* Al2SiO5 in Pnnm, Mg on Al's site, site 4e at 0 0 0.24, in the growth that favours it most: r2SCAN with HSE06 band edges (remark: further charges may be stable) formation energy at the VBM for charge state 0 1.12 eV, formation energy at the VBM for charge state -1 3.37 eV